First-principles data

SiO₂ in non-crystalline form, one HCl molecule, at one cell's limiting aperture, a ring window of 9 Si and 9 O atoms, centered 2.05 Å from the closest atom of the undeformed glass, nearest contact H–O 1.70 Å
functional: r2SCAN on r2SCAN+rVV10 geometries
remark: not checked against measurements; a learned potential made the glass
permeation barrier (highest point on the lowest-barrier path through the glass, relative to the free gas): 1.54 eV
bottleneck energy of the easiest diffusion path through the glass, relative to the most stable site: 1.76 eV